Q: What does DFT-r2SCAN give for CuGaHfSe3 (space group Cmcm)?
A: The effective mass of holes in the a direction is 0.32 m₀, the effective hole mass along the crystallographic c axis is 0.87 m₀ and the b-axis hole effective mass is 2.7 m₀.

Task: estimate the DFT-r2SCAN result for AuLa<sub>2</sub>Si (space group P2<sub>1</sub>/m).
Answer: electronic DOS at the Fermi energy 1.09 per eV per atom